{"formula": "Co2Cu3", "sg": "R-3m", "case": "-1.5% biaxial strain in the (0001) plane", "xc": "DFT (PBEsol)", "net spin moment [μB/atom]": 0.59}
{"formula": "Ga3B3N5As", "sg": "P3m1", "xc": "r2SCAN+rVV10", "remark": "doubtful", "density of states within about 0.4 eV of the Fermi energy [states/eV per atom]": 0.105}
{"formula": "Mo2SSe2Te", "sg": "P21/m", "xc": "LAK", "me* [m0]": 0.67}
{"formula": "cubic PbTiO3", "sg": "Pm-3m", "xc": "HSE06 hybrid DFT", "calculated direct band gap [eV]": 2.711}
{"formula": "WTaS4", "sg": "P-6m2", "xc": "DFT (PBE)", "density of states within about 0.2 eV of the Fermi energy [states/eV per atom]": 0.387}
{"formula": "sulvanite-type copper tantalum telluride", "xc": "DFT (PBEsol)", "static dielectric constant ε0": 10.4}
{"formula": "octalithium plumbate", "sg": "R-3", "xc": "DFT (PBEsol)", "remark": "without LO-TO splitting", "highest optical phonon frequency at Γ [1/cm]": 610}
{"formula": "RbNiAsO4", "sg": "R-3", "xc": "r2SCAN meta-GGA", "net spin moment [μB/atom]": 0.00}
{"formula": "TaNbS8", "sg": "P422", "case": "+2.4% shear strain between [100] and [001]", "xc": "r2SCAN meta-GGA", "average nearest-neighbour interatomic distance [angstrom]": 2.243, "shortest bond length from Nb to its first coordination sphere [angstrom]": 2.553, "d_max from Nb to its first coordination shell [angstrom]": 2.586}
{"formula": "Mg3Cd4SeTe6", "sg": "Cm", "case": "+1% biaxial strain in the (001) plane", "xc": "DFT (PBEsol)", "mean atomic volume [Å3/atom]": 32.9}
{"formula": "GeSi2O6", "sg": "C2", "case": "-2% uniaxial strain along [100]", "xc": "PET-MAD-S 1.6 (machine-learned potential)", "energy relative to the unstrained structure [meV/atom]": 1.050, "longitudinal stress in uniaxial tension (+) or compression (−) [GPa]": -1.294}
{"formula": "magnesite (MgCO3)", "sg": "R-3c", "xc": "DFT (PBEsol)", "Debye temperature ΘD from the average sound velocity [K]": 734.9, "expt.": "Debye temperature 746.8 K (single crystal, 298 K, from elastic constants, Hill average from single-crystal elastic constants, ultrasonic pulse)"}
{"formula": "Pb4SnTe5", "sg": "I4/mmm", "xc": "DFT (PBE)", "mh* (harmonic average over directions) [m0]": 0.105, "Voigt–Reuss–Hill shear modulus [GPa]": 25.42, "Hill-averaged Young's modulus [GPa]": 62.60, "elastic stiffness coefficient c11 [GPa]": 71.19, "elastic stiffness coefficient c12 [GPa]": 40.66}
{"formula": "Na2TaNO6", "sg": "R32", "xc": "PET-MAD-S 1.6 (machine-learned potential)", "mean atomic volume [Å3/atom]": 14.3}
{"formula": "AlBN2", "sg": "R3m", "xc": "HSE06 hybrid DFT", "calculated direct band gap [eV]": 5.296}
{"formula": "rock salt yttrium arsenide", "sg": "Fm-3m", "case": "on the lattice of YP", "xc": "rev-vdW-DF2", "bulk modulus B0 [GPa]": 108}
{"formula": "rock salt tin antimonide", "sg": "Fm-3m", "case": "+0.5% uniaxial strain along [001]", "xc": "DFT-LDA", "calculated energy band gap [eV]": 0.00, "expt.": "unstrained SnSb (phase not stated): band gap 0 eV (a metal, no gap)"}
{"formula": "YAg2AlH8", "sg": "I-4", "xc": "PET-MAD-S 1.6 (machine-learned potential)", "remark": "without LO-TO splitting", "highest optical phonon frequency at Γ [1/cm]": 1901}
{"formula": "HfTiO4", "sg": "P-4m2", "xc": "r2SCAN meta-GGA", "remark": "doubtful", "me* [m0]": 1.19}
{"formula": "GeBi2Sb2Se7", "sg": "P3m1", "case": "-0.5% biaxial strain in the (0001) plane", "xc": "DFT-LDA", "energy relative to the unstrained structure [meV/atom]": 0.424, "mean in-plane stress (negative in compression) [GPa]": -0.526}
{"formula": "WMoTe4", "case": "sheet, +1% biaxial strain in its plane", "xc": "PBE0@PBE", "calculated energy band gap [eV]": 2.26}
{"formula": "Fe2ZrO5", "sg": "Cmcm", "xc": "r2SCAN meta-GGA", "maximum local spin moment [μB]": 4.120}
{"formula": "Ag2ClI", "sg": "R-3m", "xc": "MACE-MPA-0 (machine-learned potential)", "elastic stiffness coefficient c44 [GPa]": 4.48, "ν_VRH": 0.423, "longitudinal wave velocity of the polycrystalline aggregate [km/s]": 2.647, "aggregate shear-wave velocity VS [km/s]": 0.968, "Debye temperature ΘD from the average sound velocity [K]": 111.0}
{"formula": "TaSTe", "sg": "F-43m", "case": "on the lattice of ReSTe", "xc": "DFT (PBE)", "average nearest-neighbour interatomic distance [angstrom]": 2.558, "average distance from the Ta site to its 3 nearest neighbors [angstrom]": 2.420}